crystal & space group & case & functional & lattice component of thermal conductivity (κ$_l$) [W m⁻¹ K⁻¹] & lattice thermal conductivity without isotope scattering [W m⁻¹ K⁻¹] & lattice thermal conductivity κ$_L$ for 100 nm grains [W m⁻¹ K⁻¹] & lattice contribution to the thermal diffusivity [mm²/s] & heat capacity at constant volume (C$_v$) [MJ/(m³ K)] & heat-capacity-weighted anharmonic linewidth (% of frequency) \\
\hline
In2SnS & I-42d & at 600 K & r2SCAN+rVV10 & 1.8 & 1.8 & 1.2 & 1.4 & 1.34 & 4.6 \\